Simulation summary

HSE06 ΔSCF on r²SCAN+rVV10 geometries run on bare monoclinic HfO2(001), Cl atom (bonded to Cl, and to Hf of the surface) of intact adsorbed Cl2, coverage 0.95 per nm² (remark: its lab check passed, but had no case like this; the surface is metastable, as it has a lower form; partly dissociated, with a bond stretched by over 18%; at best metastable, as a reacted form is lower; a bond of the surface opens) finished: Cl 2p3/2 binding energy (referenced to the vacuum level of the adsorbate-free surface, calibrated to one measured line) = 204.20 eV